Q: What does r2SCAN+rVV10 give for Y2ScZrBi4 (space group P2/m)?
A: The Bi 6s-band center vs. E_F (occupied states) is -11.41 eV, the electron occupation of the 6p subshell per bismuth atom is 3.9 and the Bi 6p-band center vs. E_F (occupied states) is -2.94 eV.

Task: estimate the r2SCAN meta-GGA result for CoUS3 (space group Pnma).
Answer: S 3p-band center vs. E_F (occupied states) -3.73 eV

Task: estimate the r2SCAN meta-GGA result for Cu3AsSe2S2 (space group C2).
Answer: Se 4p-band center vs. E_F (occupied states) -3.86 eV, electron occupation of the 3p subshell per sulfur atom 4.7 and S 3p-band center vs. E_F (occupied states) -4.54 eV

Q: What does r2SCAN+rVV10 give for Y8SiBi3Te4 (space group R-3m)?
A: The Bi 6p-band center vs. E_F (occupied states) is -2.85 eV, the electron occupation of the 5s subshell per tellurium atom is 1.6, the Te 5s-band center vs. E_F (occupied states) is -12.60 eV, the electron occupation of the 5p subshell per tellurium atom is 4.6 and the Te 5p-band center vs. E_F (occupied states) is -4.27 eV.

Q: What does r2SCAN meta-GGA give for GaCr4S8 (space group F-43m)?
A: The S 3p-band center vs. E_F (occupied states) is -3.08 eV.

Task: estimate the r2SCAN+rVV10 result for TlI2Br6 (space group C2/c).
Answer: Br 4p-band center vs. E_F (occupied states) -1.95 eV

Task: estimate the r2SCAN+rVV10 result for La4SbTe3 (space group I4/mmm).
Answer: Sb 5p-band center vs. E_F (occupied states) -2.56 eV, electron occupation of the 5s subshell per tellurium atom 1.6, Te 5s-band center vs. E_F (occupied states) -12.22 eV, electron occupation of the 5p subshell per tellurium atom 4.4 and Te 5p-band center vs. E_F (occupied states) -3.98 eV

Q: What does r2SCAN meta-GGA give for BaAg2AlS4 (space group I222)?
A: The S 3p-band center vs. E_F (occupied states) is -2.51 eV.

Task: estimate the r2SCAN+rVV10 result for In6GaBi4 (space group P-6m2).
Answer: Ga 4p-band center vs. E_F (occupied states) -3.59 eV, electron occupation of the 6s subshell per bismuth atom 1.8, Bi 6s-band center vs. E_F (occupied states) -10.71 eV, electron occupation of the 6p subshell per bismuth atom 3.0 and Bi 6p-band center vs. E_F (occupied states) -2.80 eV

Q: What does r2SCAN+rVV10 give for RbZrP2Se7 (space group C2)?
A: The Se 4p-band center vs. E_F (occupied states) is -3.67 eV.

Q: What does r2SCAN meta-GGA give for La2Ni3PtAs4 (space group P-4m2)?
A: The Pt 5d-band center vs. E_F (occupied states) is -3.82 eV, the electron occupation of the 4s subshell per arsenic atom is 1.6, the As 4s-band center vs. E_F (occupied states) is -11.76 eV, the electron occupation of the 4p subshell per arsenic atom is 3.6 and the As 4p-band center vs. E_F (occupied states) is -4.18 eV.

Task: estimate the r2SCAN+rVV10 result for La4BiPSe2 (space group P2/m).
Answer: Bi 6p-band center vs. E_F (occupied states) -2.24 eV, electron occupation of the 3p subshell per phosphorus atom 3.8, P 3p-band center vs. E_F (occupied states) -2.61 eV, electron occupation of the 4p subshell per selenium atom 4.5 and Se 4p-band center vs. E_F (occupied states) -4.18 eV

Task: estimate the r2SCAN meta-GGA result for Hf2SnSb3 (space group P-4m2).
Answer: Sb 5s-band center vs. E_F (occupied states) -9.51 eV, electron occupation of the 5p subshell per antimony atom 3.5 and Sb 5p-band center vs. E_F (occupied states) -3.08 eV

Q: What does r2SCAN+rVV10 give for La4SbAs2S (space group Imma)?
A: The S 3p-band center vs. E_F (occupied states) is -4.11 eV.

Q: What does r2SCAN meta-GGA give for Zr4Ti2C3S3 (space group C2/c)?
A: The S 3p-band center vs. E_F (occupied states) is -5.08 eV.

Task: estimate the r2SCAN+rVV10 result for TaNb2Te4S2 (space group P3m1).
Answer: Te 5p-band center vs. E_F (occupied states) -2.67 eV, electron occupation of the 3p subshell per sulfur atom 4.5 and S 3p-band center vs. E_F (occupied states) -3.47 eV

Task: estimate the r2SCAN meta-GGA result for HfNb2AlC2 (space group P63/mmc).
Answer: C 2p-band center vs. E_F (occupied states) -4.03 eV

Task: estimate the r2SCAN meta-GGA result for Yb2Ni12P7 (space group P-6).
Answer: P 3p-band center vs. E_F (occupied states) -5.38 eV

Task: estimate the r2SCAN+rVV10 result for La8SnBi4Te3 (space group R-3m).
Answer: Te 5s-band center vs. E_F (occupied states) -12.02 eV, electron occupation of the 5p subshell per tellurium atom 4.4 and Te 5p-band center vs. E_F (occupied states) -3.79 eV

Task: estimate the r2SCAN meta-GGA result for CuGa2Se4 (space group P-42m).
Answer: Se 4p-band center vs. E_F (occupied states) -2.75 eV

Q: What does r2SCAN+rVV10 give for Y3SbSe2 (space group P-3m1)?
A: The Se 4p-band center vs. E_F (occupied states) is -5.22 eV.

Task: estimate the r2SCAN+rVV10 result for Y4SbAsTe2 (space group P2/m).
Answer: As 4s-band center vs. E_F (occupied states) -11.44 eV, electron occupation of the 4p subshell per arsenic atom 4.0, As 4p-band center vs. E_F (occupied states) -3.35 eV, electron occupation of the 5s subshell per tellurium atom 1.6, Te 5s-band center vs. E_F (occupied states) -12.59 eV and electron occupation of the 5p subshell per tellurium atom 4.6

Q: What does r2SCAN meta-GGA give for MnTa6C3S6 (space group C2/m)?
A: The S 3p-band center vs. E_F (occupied states) is -4.34 eV.

Task: estimate the r2SCAN meta-GGA result for Ba2CuTaS5 (space group Cmc21).
Answer: S 3p-band center vs. E_F (occupied states) -2.81 eV